{"formula": "dolomite CaMgC2O6", "sg": "R-3", "case": "-3% biaxial strain in the (0001) plane, other dimensions held", "xc": "DFT-PBEsol", "remark": "doubtful", "hole mass (harmonic mean over directions) [m_e]": 3.516}